DFT results

HISS predicts that Hf4Zr8Nb4CN15 (space group Cm) has an electronic DOS in a window of about ±0.4 eV centered on the Fermi energy of 0.297 states/eV per atom.
DFT-r2SCAN gives neutral antisite vanadium on the Hf sublattice (site 1 of 2) in Hf4VC5 (space group I4/mmm) (supercell size: 50 atoms) an electronic DOS in a window of about ±0.4 eV centered on the Fermi energy of 0.231 states/eV per atom.
mBEEF gives a neutral Si vacancy (next to 1 C) in GeSi6C (space group Amm2) (supercell size: 64 atoms) an electronic DOS in a window of about ±0.4 eV centered on the Fermi energy of 0.113 states/eV per atom.
DFT-HSE06 predicts that a neutral Al vacancy (site 2 of 2) in La5InAl4 (space group P4/mmm) (supercell size: 40 atoms) has an electronic DOS in a window of about ±0.4 eV centered on the Fermi energy of 0.428 states/eV per atom.
MS0 predicts that B2 PdAl has an electronic DOS in a window of about ±0.4 eV centered on the Fermi energy of 0.329 states/eV per atom.
r2SCAN+rVV10 predicts that Cu substituting for Ni in Ni2GaO4 (space group I4_1/amd) (substitution level 1/8) (remark: doubtful) has an electronic DOS in a window of about ±0.4 eV centered on the Fermi energy of 0.371 states/eV per atom, a spin polarization P close to the Fermi level of 93.14 %, a total spin magnetic moment of the cell of 9 μ_B and a largest local magnetic moment (spin contribution) of 1.421 μ_B.
optB88-vdW predicts that HfV6Sn6 (space group P6/mmm) has an electronic DOS in a window of about ±0.4 eV centered on the Fermi energy of 0.670 states/eV per atom.
DFT-PBEsol predicts that a neutral Sn vacancy (site 2 of 3) in Ca2RhIr3Sn4 (space group P-4m2) (supercell size: 30 atoms) has an electronic DOS in a window of about ±0.4 eV centered on the Fermi energy of 0.481 states/eV per atom.
TASK predicts that Sr2AgCu3P4 (space group P-4m2) has an electronic DOS in a window of about ±0.4 eV centered on the Fermi energy of 0.325 states/eV per atom.
DFT-r2SCAN predicts that neutral interstitial B in Ag7Cu (space group P4/mmm) (supercell size: 32 atoms) has an electronic DOS in a window of about ±0.4 eV centered on the Fermi energy of 0.267 states/eV per atom.
DFT-r2SCAN predicts that CrMoRu6 (space group P-6m2) has an electronic DOS in a window of about ±0.4 eV centered on the Fermi energy of 1.006 states/eV per atom, an isotropic shear modulus μ (Hill approximation) of 168.3 GPa, an isotropic Young's modulus in the Voigt–Reuss–Hill (VRH) scheme of 429.2 GPa, a mixing energy relative to CrRu3 and MoRu3 in the P63/mmc structure of 16.70 meV atom⁻¹, a ν_VRH of 0.275 and a polycrystalline longitudinal sound velocity of 6.846 km/s.
r2SCAN+SOC gives In substituting for Cu in L12 AuCu3 (space group Pm-3m) (4.17% In-doped) an electronic DOS in a window of about ±0.4 eV centered on the Fermi energy of 0.295 states/eV per atom.
DFT (LDA) predicts that NpPd5Al2 (space group I4/mmm) (remark: not the ground state) has an electronic DOS in a window of about ±0.4 eV centered on the Fermi energy of 1.208 states/eV per atom, a spin polarization P close to the Fermi level of 79.44 % and a largest local magnetic moment (spin contribution) of 3.241 μ_B.
DFT-r2SCAN predicts that Hf substituting for Ti (6-fold site) in Ti4C3Bi (space group P6_3/mmc) (3.12% Hf-doped) has an electronic DOS in a window of about ±0.4 eV centered on the Fermi energy of 0.474 states/eV per atom.
rev-vdW-DF2 gives Hf3Zn3N (space group Fd-3m) an electronic DOS in a window of about ±0.4 eV centered on the Fermi energy of 0.583 states/eV per atom.
DFT-PBEsol predicts that a neutral O interstitial in Ca2Ag4ZnAl3 (space group P-4m2) (30-atom cell) has an electronic DOS in a window of about ±0.4 eV centered on the Fermi energy of 0.437 states/eV per atom.